Computed values

According to MACE-MPA-0 (machine-learned potential), tetragonal CrRu$_{8}$ (space group I4/mmm) has a V/N of 13.8 Å³/atom. According to GGA-PBEsol, rhombohedral MnNi$_{6}$ (space group R$\bar{3}$m) has a net spin moment of 0.43 μB/atom. According to HISS, monoclinic Na$_{2}$O$_{3}$U (space group C2/m) has a maximum spin magnetic moment on a single atom of 1.640 Bohr magnetons. At the HSE06@PBE level, orthorhombic MoO$_{8}$Ta$_{2}$ (space group Cmm2) ([010]–[001] shear strain: +4.5%) (remark: doubtful: the cells may differ in a second way, such as a distortion that only some of them made, so their differences needn't come from the stated change) shows a theoretical VBM–CBM gap of 2.92 eV.